Computed values

r2SCAN run on Ca2 Mn1 P3 Pt7 [I-4m2, No. 119] finished: m(Mn) = 4.29 Bohr magnetons
r2SCAN run on La2CuPdO6 [P21/c] finished: m(Cu) = 0.67 Bohr magnetons, m(Pd) = -0.08 Bohr magnetons
r2SCAN run on Cu5 Gd1 [P6/mmm, No. 191] finished: m(Gd) = 7.09 Bohr magnetons
r2SCAN run on Co1 In1 Sc1 [Cmcm, No. 63] finished: m(Sc) = -0.17 Bohr magnetons, m(Co) = 1.52 Bohr magnetons
r2SCAN run on H2 Mn1 Np1 O6 [P-1, No. 2] finished: m(Mn) = 3.13 Bohr magnetons, m(Np) = 0.34 Bohr magnetons
r2SCAN run on VCo3 [Pm-3m] finished: m(V) = -1.11 Bohr magnetons, m(Co) = 1.13 Bohr magnetons
r2SCAN run on Ag2 Mn1 Pd5 [I4/mmm, No. 139] finished: m(Mn) = 4.20 Bohr magnetons
r2SCAN run on Ce1 Cu1 S4 Sr1 [P2_1/m, No. 11] finished: m(Ce) = 0.23 Bohr magnetons